First-principles data

Calculations on trigonal AlSiP (#156) with PBEsol+D3(BJ) yield a mean atomic volume of 20 Å3/atom.
With GGA-PBEsol, we obtain for trigonal W<sub>2</sub>CuCoP<sub>4</sub> (#164) (remark: without LO-TO splitting) a highest optical phonon frequency at Γ of 396 cm⁻¹.